## rhombohedral barium metatitanate, Sc substitutional on Ba
hybrid DFT (HSE06) results
remark: a further charge may be stable; this method missed its lab check
highest thermodynamically stable charge state: 1 e
lowest stable defect charge state: 0.00 e

## InAl7N8 (space group Cm), Na on In's site, an ordered alloy
DD-RSH-CAM results
remark: a further charge may be stable
highest thermodynamically stable charge state: 4 e
lowest stable defect charge state: -2 e

## YAG (yttrium aluminium garnet) (space group #230), Cr substitutional on Y
r2SCAN with HSE06 band edges results
remark: a further charge may be stable; the carriers may be the host's own; a charge may not be stable; this method missed its lab check
highest thermodynamically stable charge state: 2 e

## ordered In0.5Al0.5P (space group #115), Cu substitutional on Al
r2SCAN with HSE06 band edges results
remark: a charge may not be stable; this method missed its lab check
highest thermodynamically stable charge state: 1 e

## ordered Ga0.25Al0.75P (space group #215), Ir substitutional on Ga, alloy with an ordered atomic arrangement
hybrid DFT (HSE06) results
remark: a charge may not be stable
highest thermodynamically stable charge state: 2 e

## wurtzite indium mononitride, Pd interstitial defect
DD-RSH-CAM results
remark: a lower state may be missing; a further charge may be stable; this method missed its lab check
highest thermodynamically stable charge state: 2 e
lowest stable defect charge state: 0.00 e

## ScAl7N8 (space group Cm), Pb on Al's site, an ordered alloy, on the 2a site with 4 N neighbours at a mean 1.91 Å
DD-RSH-CAM results
remark: this method missed its lab check
highest thermodynamically stable charge state: 1 e

## GaAlSb2 (space group P-4m2), Cr on Ga's site, an ordered alloy
r2SCAN+rVV10 with HSE06 band edges results
remark: a further charge may be stable; this method missed its lab check
highest thermodynamically stable charge state: 0.00 e

## ordered Mg0.75Cd0.25Te (space group #215), Fe substitutional on Cd, alloy with an ordered atomic arrangement
hybrid DFT (HSE06) results
remark: this method missed its lab check
highest thermodynamically stable charge state: 1 e
lowest stable defect charge state: -1 e

## wurtzite CdS (space group P63mc), interstitial K
DD-RSH-CAM results
remark: a lower state may be missing; this method missed its lab check
highest thermodynamically stable charge state: 1 e
lowest stable defect charge state: 0.00 e

## ordered Mg0.25Zn0.75Se (space group #215), P substitutional on Mg, alloy with an ordered atomic arrangement
DD-RSH-CAM results
remark: a further charge may be stable
highest thermodynamically stable charge state: 3 e

## ordered ZnSe0.25S0.75 (space group #215), H substitutional on S, alloy with an ordered atomic arrangement
DD-RSH-CAM results
remark: this method missed its lab check
highest thermodynamically stable charge state: 1 e
lowest stable defect charge state: -1 e

## hafnium(IV) silicate (HfSiO4) (space group #141), Al substitutional on Si
hybrid DFT (HSE06) results
remark: the carriers may be the host's own; a charge may not be stable; a further charge may be stable; not checked against measurements
highest thermodynamically stable charge state: 1 e

## Aurivillius-phase SrBi2Ta2O9 (space group Cmc21), interstitial K
hybrid DFT (HSE06) results
remark: a lower state may be missing; this method missed its lab check
highest thermodynamically stable charge state: 1 e
lowest stable defect charge state: 0.00 e

## tetragonal PbTiO3 (space group P4mm), Fe on Pb's site
DD-RSH-CAM results
remark: a further charge may be stable; this method missed its lab check
highest thermodynamically stable charge state: 1 e
lowest stable defect charge state: -2 e

## luzonite Ga0.75Al0.25As, Pd substitutional on Al, alloy with an ordered atomic arrangement
DD-RSH-CAM results
highest thermodynamically stable charge state: 1 e

## MgZnO2 (space group Pmc21), In on Mg's site, an ordered alloy
DD-RSH-CAM results
remark: a lower state may be missing; a further charge may be stable; this method missed its lab check
highest thermodynamically stable charge state: 1 e

## ordered Ga0.875Al0.125As (space group #216), Sb substitutional on Ga, atomically ordered alloy, substitution at the 4a Wyckoff site, 4 neighbouring As atoms, average site–As distance 2.46 Å
hybrid DFT (HSE06) results
remark: a further charge may be stable
highest thermodynamically stable charge state: 2 e
lowest stable defect charge state: 0.00 e

## Ga3AlP4 (space group P-43m), W on Ga's site, an ordered alloy
DD-RSH-CAM results
highest thermodynamically stable charge state: 1 e
lowest stable defect charge state: -1 e

## galena (PbS) (space group Fm-3m), Sn on S's site
DD-RSH-CAM results
remark: a further charge may be stable; a charge may not be stable; this method missed its lab check
highest thermodynamically stable charge state: 4 e

## ordered Hf0.5Zr0.5O2 (space group #2), Pd substitutional on Zr, alloy with an ordered atomic arrangement
r2SCAN with HSE06 band edges results
remark: a further charge may be stable
highest thermodynamically stable charge state: 0.00 e
lowest stable defect charge state: -4 e

## orthorhombic diantimony triselenide, C interstitial defect
hybrid DFT (HSE06) results
remark: a lower state may be missing; this method missed its lab check
highest thermodynamically stable charge state: 4 e
lowest stable defect charge state: -2 e

## monoclinic diarsenic triselenide, Cr substitutional on As, 4e position, CN = 3 (Se), average neighbour distance 2.42 Å
DD-RSH-CAM results
remark: a further charge may be stable; this method missed its lab check
highest thermodynamically stable charge state: 1 e
lowest stable defect charge state: -1 e

## ordered In0.25Al0.75P (space group #215), Pd substitutional on Al, alloy with an ordered atomic arrangement
DD-RSH-CAM results
highest thermodynamically stable charge state: 1 e
lowest stable defect charge state: -2 e